* Na<sub>3</sub>PuSb<sub>2</sub>Se<sub>6</sub> [C2/m, No. 12]: r²SCAN+rVV10 shifted to the HSE06 gap refractive index at 589 nm (perpendicular to the ab plane) 2.87, refractive index at 589 nm (at 20° from a) 3.25, refractive index at 589 nm (at 20° from b) 3.26